Computed values

[DFT (r2SCAN)] NiAl3SiN5 (P-421m): enthalpy of formation = -1.2 eV atom⁻¹
[DFT (r2SCAN)] Fe3MoYLu (P63mc): enthalpy of formation = 0.1 eV atom⁻¹
[r2SCANh] TaTi2GaO8 (P2/m): enthalpy of formation = -3.0 eV atom⁻¹
[DFT (r2SCAN)] ScNi2Si2 (I4/mmm): enthalpy of formation = -0.8 eV atom⁻¹
[r2SCAN+rVV10] HfMn2Se4 (P2/c): enthalpy of formation = -1.2 eV atom⁻¹
[DFT-PBEsol] GaMn4Ti5 (P4/mmm): enthalpy of formation = -0.3 eV atom⁻¹
[DFT (r2SCAN)] ScB3O6 (R3): enthalpy of formation = -2.7 eV atom⁻¹
[DFT (r2SCAN)] PdCu2GeO5 (P2/m): enthalpy of formation = -1.0 eV atom⁻¹
[r2SCAN+rVV10] Ir2SiO7 (P2): enthalpy of formation = -1.4 eV atom⁻¹
[r2SCAN+U] MnBa2F7 (P21/c): enthalpy of formation = -3.6 eV atom⁻¹
[r2SCAN+rVV10] Y4As2Se3 (C2/m): enthalpy of formation = -2.0 eV atom⁻¹
[DFT (r2SCAN)] NbPS (Immm): enthalpy of formation = -1.0 eV atom⁻¹
[DFT (r2SCAN)] AlHfC (P63mc): enthalpy of formation = -0.4 eV atom⁻¹
[DFT (r2SCAN)] Ni26La3 (P-3m1): enthalpy of formation = -0.1 eV atom⁻¹
[DFT (r2SCAN)] CrVTi5Sb (Pmm2): enthalpy of formation = -0.1 eV atom⁻¹
[DFT (r2SCAN)] Hf2Ag2O5 (C2/m), NM calculation: enthalpy of formation = -2.5 eV atom⁻¹
[DFT (r2SCAN)] VTiNd2O6 (C2/m): enthalpy of formation = -3.4 eV atom⁻¹
[DFT (r2SCAN)] MgVCrCuZnSn (P4/mmm): enthalpy of formation = 0.0 eV atom⁻¹
[optB86b-vdW] InAlTeS (P3m1): enthalpy of formation = -0.4 eV atom⁻¹
[DFT-PBEsol] SnInV6 (Pm-3): enthalpy of formation = 0.0 eV atom⁻¹
[hybrid DFT (HSE06)] T′-phase lanthanum cuprate: enthalpy of formation = -2.7 eV atom⁻¹
[r2SCANh] CuBi2Cs3S5 (P2/c): enthalpy of formation = -0.9 eV atom⁻¹
[r2SCAN+rVV10] HfYLaSe5 (Pmc21): enthalpy of formation = -2.0 eV atom⁻¹
[DFT (r2SCAN)] HfMnSn2 (I4/mmm): enthalpy of formation = -0.2 eV atom⁻¹
[r2SCAN+rVV10] CrIn2Te6 (P21/c): enthalpy of formation = -0.3 eV atom⁻¹
[DFT (r2SCAN)] Ga5InN4 (Cm): enthalpy of formation = -0.1 eV atom⁻¹
[DFT (r2SCAN)] GaFeCu2S4 (I-42m): enthalpy of formation = -0.6 eV atom⁻¹
[DFT (r2SCAN)] TaIn2O5 (P-1): enthalpy of formation = -2.3 eV atom⁻¹
[vdW-DF3-opt2] Sb2Te2S (Pnma): enthalpy of formation = -0.1 eV atom⁻¹
[r2SCAN+U+rVV10] CoSbO6P (P21/c): enthalpy of formation = -1.9 eV atom⁻¹
[r2SCAN+rVV10] VSe5 (Cmcm): enthalpy of formation = -0.4 eV atom⁻¹
[DFT (r2SCAN)] MoGaCuO5 (C2/m): enthalpy of formation = -1.7 eV atom⁻¹